First-principles data

Formula	Space group	System	Theory	Remark	Result
In2TeS4	I4/m	temperature: 300	Boltzmann equation in PET-MAD, on a structure that the potential relaxed and DFT didn't	-	mean LTC at 300 K (phonon Boltzmann equation, machine-learned force field) 4.05 W/(m·K); largest principal value of the lattice thermal conductivity tensor at 300 K (machine learning interatomic potential, phonon BTE) 4.46 W/(m·K); Boltzmann-transport lattice thermal conductivity κl along the poorest-conducting direction at 300 K from a machine-learned force field 3.85 W/(m·K); κL,max/κL,min at 300 K (MLIP, BTE) 1.16; average isotopically pure lattice thermal conductivity at 300 K (BTE, machine-learning potential) 4.08 W/(m·K); mean frequency-normalised phonon linewidth at 300 K from MLIP-based Boltzmann transport 2.73 %
ScCu2Al	Fm-3m	-	r²SCAN, quasi-harmonic to first order	-	r2SCAN-calculated average linear thermal expansivity at T = 300 K 14.0 10⁻⁶/K; linear thermal expansivity α averaged from 300 K to 1000 K using the r2SCAN meta-GGA 14.8 10⁻⁶/K; r2SCAN Grüneisen parameter γ at 300 K 1.84; αV BT (300 K, r²SCAN) 4.87 MPa/K
Rb5AgI4	I4/mmm	-	AMSET (r²SCAN's bands fitted to HSE06's, with spin-orbit coupling)	-	AMSET-calculated hole mobility μh at 300 K 0.97 cm²/Vs; p-type Seebeck coefficient S (10¹⁹ cm⁻³, 300 K, AMSET) 557 μV/K; AMSET-calculated p-type mobility at 300 K along the axis with the second-highest mobility 1 cm²/Vs; 1/τ_POP (holes, pure crystal, 300 K) 449.2 per ps; POP share of the total hole scattering rate at 300 K (pure crystal) 97 %; AMSET electrical conductivity at 300 K for a hole concentration of 10¹⁹ cm⁻³ 3 S/cm
Nb6O29Sr14(10-1) surface	P1	-	r²SCAN+rVV10	perhaps lowered by a distortion	surface energy per unit area 1.0 J/m2
NiO3Te(001) surface	Pnma	-	r²SCAN+U	-	ionisation energy 5.9 eV
CuAu-ordered GaAs0.5P0.5(112) surface	-	-	r2SCAN meta-GGA	-	surface energy per unit area 0.8 J/m2
Cu2Sn2Sr	C2/m	-	r²SCAN+rVV10	-	heat of formation -0.4 eV atom⁻¹
B7Mg	Imma	-	Boltzmann equation in r²SCAN	-	Wigner coherence term as a fraction of the total lattice thermal conductivity at 300 K (r2SCAN, Boltzmann transport) 5.00 %; average phonon linewidth-to-frequency ratio at 300 K from the Boltzmann transport equation with r2SCAN 1.20 %; average κL at 300 K (BTE, r2SCAN) 12.19 W/(m·K); average lattice thermal conductivity at 300 K for a grain size of 50 nm (r2SCAN) 7.1 W/(m·K)